Computed values

Q: What does hybrid DFT (HSE06) give for the Σ3 (111)[1-10] symmetric tilt grain boundary in rock-salt MgO (remark: from thin grains and few k-points, so it can be tenths of an eV off)?
A: The theoretical band gap is 6.19 eV, the highest occupied state energy referenced to the bulk valence-band maximum is 0.35 eV and the lowest unoccupied state relative to the bulk CB minimum is 0.00 eV.

Task: estimate the HSE06 on r²SCAN geometries result for an ordered alloy with As substituting for 1 of 8 Si atoms in Si (space group Fd-3m) (P-43m Si₇As cell, zero net charge, [111] tensile loading, transverse and shear stresses relaxed) (remark: on a coarse k-mesh that may miss the band edges).
Answer: HOMO–LUMO gap at the maximum r2SCAN stress (zero if the dopant introduces carriers) 0.00 eV

Task: estimate the HSE06 on r²SCAN geometries result for hexagonal SiC (space group P6₃mc) (4H polytype, pure shear stress on the (10-11) plane in the [-12-10] direction) (remark: on a coarse k-mesh that may miss the band edges).
Answer: band gap at the r2SCAN maximum stress 0.00 eV

Task: estimate the hybrid DFT (HSE06) result for the Σ5 (310)[001] symmetric tilt grain boundary in diamond-cubic C (remark: from thin grains and few k-points, so it can be tenths of an eV off).
Answer: theoretical band gap 5.27 eV, highest occupied state energy referenced to the bulk valence-band maximum -0.39 eV and lowest unoccupied state relative to the bulk CB minimum -0.47 eV

Q: What does HSE06 on r²SCAN geometries give for Al2O3 (space group R-3c) (corundum-type structure, in uniaxial strain normal to (0001), lateral lattice held) (remark: past the first instability in r2SCAN; on a coarse k-mesh that may miss the band edges)?
A: The band gap at the r2SCAN maximum stress is 4.87 eV.

Q: What does DFT (r2SCAN) give for cubic Ge (space group Fd-3m) (uniaxial strain ε_zz, z ⊥ (110), ε_xx = ε_yy = ε_xy = 0) (remark: on a k-mesh that may miss the band edges)?
A: The theoretical E_g at 0% strain in tension is 0.31 eV, the theoretical E_g at 1.2% strain in tension is 0.16 eV, the theoretical E_g at 3% strain in tension is 0.00 eV, the theoretical E_g at 6% strain in tension is 0.00 eV, the theoretical E_g at 9% strain in tension is 0.00 eV and the theoretical E_g at 12% strain in tension is 0.00 eV.

Task: estimate the hybrid DFT (HSE06) result for free-standing monolayer 1T-ZrS2.
Answer: theoretical band gap 2.05 eV

Q: What does HSE06 on r²SCAN geometries give for an ordered alloy with In on 1 of 8 Al sites in AlN (space group P63mc) (wurtzite structure, neutral Al7InN8 cell of symmetry P3m1, in shear on (10-10) along [-12-10], other stresses relaxed) (remark: on a coarse k-mesh that may miss the band edges)?
A: The HOMO–LUMO gap at the maximum r2SCAN stress (zero if the dopant introduces carriers) is 3.74 eV.